DFT results

HfCoAs (space group Pnma), (013) surface, no spin
functional: DFT (r2SCAN)
work function: 3.99 eV

Y₅Ag₂(20-1) slab (space group C2/c, #15)
functional: DFT (r2SCAN)
work function: 3.26 eV

alpha-Ta(211) slab
functional: r2SCAN+rVV10
work function: 4.03 eV
measured: work function = 4.352 eV (bcc, single crystal, (211) face)

C15 ZrW₂(210) slab
functional: DFT (r2SCAN)
work function: 3.75 eV

Li2NbO3 (space group Immm), (105) surface
functional: DFT (r2SCAN)
work function: 2.30 eV

GdMgSn (space group I4/mmm), (110) surface
functional: DFT (r2SCAN)
work function: 3.82 eV

Mo₂Tc₂C₃(20-27) slab (space group P6₃/mmc, #194)
functional: DFT (r2SCAN)
work function: 4.37 eV

LaCoSi₃(31-4) slab (space group C2/m, #12), no spin
functional: DFT (r2SCAN)
work function: 3.74 eV

C40 TiSi₂(0001) slab (space group P6₂22, #180)
functional: DFT (r2SCAN)
work function: 3.79 eV
measured: TiSi2 (Fddd): work function = 3.95 eV

La3RhC4 (space group C2/m), (100) surface
functional: r2SCAN+rVV10
work function: 2.64 eV

RbHf₅Ti₂N₈(0001) slab (space group P-6m2, #187)
functional: DFT (r2SCAN)
work function: 2.20 eV

V₃Re₄Al(100) slab (space group I4/mmm, #139)
functional: DFT (r2SCAN)
work function: 4.94 eV

Co₃Ga(0001) slab (space group P6₃/mmc, #194)
functional: DFT (r2SCAN)
work function: 4.88 eV

LiCr₄N₅(0001) slab (space group R-3m, #166)
functional: DFT (r2SCAN)
work function: 2.01 eV

CdZr₄N₃(10-12) slab (space group P6₃/mmc, #194)
functional: DFT (r2SCAN)
work function: 3.10 eV

Cr₂Si(332) slab (space group I4/mcm, #140)
functional: DFT (r2SCAN)
work function: 4.42 eV

WTc₃(10-10) slab (space group P6₃/mmc, #194)
functional: DFT (r2SCAN)
work function: 4.52 eV

AcSi₂(112) slab (space group P4₂/mmc, #131)
functional: r2SCAN+rVV10
work function: 3.46 eV

La₅Ge₃(11-22) slab (space group P6₃/mcm, #193)
functional: r2SCAN+rVV10
work function: 3.03 eV

Cu₄S₃(11-20) slab (space group R-3m, #166)
functional: DFT (PBEsol)
work function: 5.24 eV

NbPtAl(101) slab (space group Cmcm, #63)
functional: DFT (r2SCAN)
work function: 4.41 eV

Ni₄ZnGa₆Ge₂(10-14) slab (space group R-3m, #166), no spin
functional: DFT (r2SCAN)
work function: 4.40 eV

RaNbO₃(010) slab (space group Cmcm, #63)
functional: r2SCAN+rVV10
work function: 2.44 eV

ScAg₃Hg₂(20-1) slab (space group P2₁/m, #11)
functional: DFT (r2SCAN)
work function: 4.30 eV